Calculated properties

Bi2Sb2S3Te3 (#8), substitutional tin on the bismuth site (Sn_Bi) (next to 6 S), sublattice concentration 1/6 | PBE+D3(BJ) | energy of substitution: 0.2 eV